First-principles data

## BaRbAs in P4/nmm
DFT-r2SCAN results
ΔHf: -1.0 eV/atom